First-principles data

Task: estimate the a mean-field microkinetic model on rev-vdW-DF2 (worse than guessing on published processes) result for thermal ALD of Rh on Rh(111) from Rh(acac)(cod), then HI, then H2 (doses: 10 Pa for 2 s then 100 Pa for 10 s then 100 Pa for 10 s, with 5 s purges, acac: acetylacetonate, cod: 1,5-cyclooctadiene) (remark: this model missed its lab check; the model has no sink for the precursor's carbon, so any that stays limits growth; no growth of Rh, with solid C favoured; that may be false, as this functional puts deposition too far uphill).
Answer: net Rh growth per cycle (100 °C) 0.00 atoms/nm²

Q: What does transition-state theory on r2SCAN+rVV10 give for the reaction Si-O + NH3 → Si-NH2 + H-O of one molecule with one Si-O bond in amorphous SiO2 structure of typical density obtained via bond-switching moves (one bond chosen as representative, 1.61 Å long, coordination 4 O at the attacked Si and 2 Si at the leaving O, angle at that O 132°) (remark: not checked against measurements; the glass is a bond-switching model; may be several orders of magnitude too high; the attacked bond doesn't fully break; no tunnelling or back reaction)?
A: The log10 of the rate constant in s⁻¹ (once the molecule is beside the bond, 25 °C) is -22.7 and the log10 of the rate per bond in s⁻¹ (in equilibrium with the gas at 1 bar, 25 °C) is -25.3.

Task: estimate the DD-PBE0 on HSE06 geometries result for a fluorine–hydrogen defect pair (F_{O}–H_{i}) in α-Al2O3 (charge -1, spin 1/2, about C1 symmetry, nucleus: O with 4 Al at 1.79 to 2.06 Å, 1.88 Å from the atom with the most spin) (remark: this charge is never the stable one).
Answer: isotropic ¹⁷O hyperfine coupling a -194 MHz, axial ¹⁷O hyperfine coupling b (A∥ = a + 2b) -12.7 MHz, quadrupole coupling eQVzz/h of ¹⁷O 1.77 MHz and net spin on the atom (in its Voronoi cell) 0.100 electrons

Task: estimate the r²SCAN result for an O atom (bonded to 2 Ga and 1 Zn at 1.87 to 2.00 Å) in amorphous InGaZnO4 (defect-free, quenched sample 1) (remark: such values missed their lab check; a learned potential made the glass).
Answer: quadrupole coupling C_Q of ¹⁷O 5.43 MHz and field-gradient asymmetry η 0.46

Task: estimate the rev-vdW-DF2//r2SCAN+rVV10 result for the reaction Hf(NH3)2* + 4 F* → Hf vacancy + HfF4(NH3)2(g) at a top Hf atom (originally bonded to 6 F) on HfF4(100) (1.52 nm² cell) (remark: not checked against measurements).
Answer: desorption energy of the etch product 3.46 eV

Task: estimate the r2SCAN+rVV10 result for a surface Ru atom (bonded to 9 Ru, and to C and Ru of the adsorbate; 0.1 Å below the adsorbate-free surface's top heavy atom) beside reacted tricarbonyl(2,3-dimethylbutadiene)ruthenium (split into C8H10O2Ru (on Ru) and CO (on Ru)) on pristine ruthenium (0001) substrate (areal coverage of 0.99 per square nanometer) (remark: other products may be lower).
Answer: shortest bond length Ru-Ru 2.55 Å, longest bond length Ru-Ru 2.75 Å, bond length Ru-C (to the adsorbate) 2.07 Å and bond length Ru-Ru (to the adsorbate) 2.57 Å

Q: What does HSE06 on r2SCAN geometries give for an O atom (bonded to 1 In and 2 Zn at 1.84 to 2.05 Å) in amorphous In-Zn oxide (In:Zn = 1:2) (defect-free, quenched sample 1) (remark: such values missed their lab check; a learned potential made the glass)?
A: The quadrupole coupling C_Q of ¹⁷O is 4.99 MHz.

Task: estimate the RPBE//rev-vdW-DF2 result for adsorbed HfCl4 on the silicon-terminated (210) surface of HfSi (indexed with b < c < a) (remark: the same calculation in rev-vdW-DF2 missed its lab check on binding energies).
Answer: harmonic free energy of adsorption at 10 Pa (200 °C) 0.29 eV, harmonic free energy of adsorption at 10 Pa (300 °C) 0.57 eV and harmonic free energy of adsorption at 10 Pa (400 °C) 0.84 eV